First-principles data

interstitial H near the interface of Si3N4 on the polar faces of Al0.25Ga0.75N, 1.7 Å into the amorphous Si3N4 from interface 1, the metal face, (0001), of Al0.25Ga0.75N against Si3N4, bonded to 1 N at charge +1, bonded to 1 Ga at charge -1
functional: HISS
remark: one site in one model; the defect moves or rebonds away from this site; the same calculation in HSE06 missed its lab check
energy of the +1/-1 transition level relative to the valence-band edge of Al0.25Ga0.75N: 3.50 eV

a Ga dangling bond (backed by three N) with added H near the interface of Al2O3 on Al0.25Ga0.75N(0001), 0.8 Å into the Al0.25Ga0.75N from interface 1, the Ga face, (0001), of Al0.25Ga0.75N against Al2O3
functional: r²SCAN
remark: one site in one model; a metastable level in HSE06; a lower structure may be missing; the passivant doesn't stay bonded at the defect; the defect moves or rebonds away from this site; the same calculation in HSE06 missed its lab check
energy of the +2/+1 transition level relative to the valence-band edge of Al0.25Ga0.75N: 1.59 eV
energy of the +1/0 transition level relative to the valence-band edge of Al0.25Ga0.75N: 0.14 eV